According to DFT (PBEsol), IrRh2Sn [I4/mmm] has an a-axis lattice constant of 3.963 Å, a lattice parameter c of 7.641 Å, a mass density of 14.30 g/cm^3, a mean distance to the closest neighbouring atom of 2.752 Å and a shortest interatomic contact of 2.752 Å.
According to HSE06@PBE, a nanosheet of SnGe2Sb6Se6Te6 (remark: doubtful) has a CBM depth below vacuum of 4.41 eV.
At the DFT (PBEsol) level, the (11-20) RuCo3Ni2 surface [P3m1] (t_film = 5.1 Å) shows a magnetic moment per atom of 1.13 μB per atom.
According to DFT (PBEsol), Ni2Al5 [I4/mmm] has a density of states N(E) averaged over approximately EF ± 0.4 eV of 0.343 states/eV per atom.